{"formula": "lanthanum copper germanide (La2Cu3Ge5)", "sg": "Ibam, orthorhombic", "xc": "r²SCAN", "ε_2^inter(3 eV)": 15, "ε_2^inter(5 eV)": 8.2}